Simulation summary

We ran BEEF-vdW on a substitutional Zn impurity (ZnRh) in Rh (space group Fm3̄m) (1 in 27) and found that its electronic DOS in a window of about ±0.4 eV centered on the Fermi energy is 1.559 states/eV per atom.
When Pt substituting for Cu in Ti2Ta2Ru3Cu (space group R3m) (1 in 4) is calculated with BEEF-vdW, the electronic DOS in a window of about ±0.4 eV centered on the Fermi energy is 0.836 states/eV per atom.
We ran r2SCAN+SOC on Y₈C₃N (space group R3̄m) and found that its electronic DOS in a window of about ±0.4 eV centered on the Fermi energy is 0.691 states/eV per atom.
We ran HSEsol on a neutral Mo-on-W antisite in Cr2WMoC4 (space group Pmm2) (32-atom cell) and found that its electronic DOS in a window of about ±0.4 eV centered on the Fermi energy is 0.196 states/eV per atom.
When neutral H in an interstitial position (Hᵢ) in Ti₂Al (space group I4/mmm) (27-atom cell) is calculated with vdW-DF3-opt2, the electronic DOS in a window of about ±0.4 eV centered on the Fermi energy is 0.900 states/eV per atom.
We ran WC on full-Heusler MnCo₂Al and found that its electronic DOS in a window of about ±0.4 eV centered on the Fermi energy is 0.717 states/eV per atom, its spin polarization near the Fermi level is 66.70 % and its highest spin moment of any atom is 2.576 Bohr magnetons.
When a neutral vacancy on the Ga sublattice (VGa) in Mn₄ZnGaC₂ (space group P6̄m2) (32-atom cell) is calculated with HSE06, the electronic DOS in a window of about ±0.4 eV centered on the Fermi energy is 0.304 states/eV per atom, the spin polarization near the Fermi level is -9.39 %, the net spin magnetization integrated over the cell is 45.81 Bohr magnetons and the highest spin moment of any atom is 3.039 Bohr magnetons.
We ran r2SCAN+D3(BJ) on Mo-site In (In_Mo) (next to 3 S and 3 Se) in ordered MoVS₂.₅Se₁.₅ (space group P1) (1 in 4) (remark: doubtful: the cells may be in different spin or electronic states, so their differences needn't come from the stated change) and found that its electronic DOS in a window of about ±0.4 eV centered on the Fermi energy is 0.474 states/eV per atom.
When Pd-site Cu (CuPd) (next to 4 Ag and 8 Pd) in Pd₄Ag (space group C2/m) (1 in 28) is calculated with r2SCAN+D3(BJ), the electronic DOS in a window of about ±0.4 eV centered on the Fermi energy is 1.305 states/eV per atom.
We ran LDA on Sb substituting for Ta in TaMoSi2C4 (space group P3m1) (1 in 4) and found that its electronic DOS in a window of about ±0.4 eV centered on the Fermi energy is 0.352 states/eV per atom.
We ran OFR2 on GeS (space group Amm2) and found that its electronic DOS in a window of about ±0.4 eV centered on the Fermi energy is 0.076 states/eV per atom.
When Al-site Pt (PtAl) (next to 2 Co and 6 Ru) in Ru₂CoAl₃ (space group Fmmm) (1 in 12) is calculated with optB86b-vdW, the electronic DOS in a window of about ±0.4 eV centered on the Fermi energy is 0.633 states/eV per atom.
When ScAu₂Zn (space group Fm3̄m) is calculated with HSE06, the electronic DOS in a window of about ±0.4 eV centered on the Fermi energy is 0.392 states/eV per atom.
We ran GGA-PBEsol on Co-site Mn (MnCo) in CoPt₃ (space group P6̄m2) (1 in 9) and found that its electronic DOS in a window of about ±0.4 eV centered on the Fermi energy is 1.123 states/eV per atom, its spin polarization near the Fermi level is -31.34 % and its highest spin moment of any atom is 3.522 Bohr magnetons.
We ran HISS on Cu-site Zn (ZnCu) in GdAuCu₄ (space group F4̄3m) (1 in 16) and found that its electronic DOS in a window of about ±0.4 eV centered on the Fermi energy is 0.335 states/eV per atom, its spin polarization near the Fermi level is -10.91 %, its net spin magnetization integrated over the cell is 28.6 Bohr magnetons and its highest spin moment of any atom is 7.085 Bohr magnetons.
We ran optPBE-vdW on a neutral vacancy on the Ta sublattice (VTa) in Zr₄TaN₄ (space group I4/m) (36-atom cell) and found that its electronic DOS in a window of about ±0.4 eV centered on the Fermi energy is 0.329 states/eV per atom.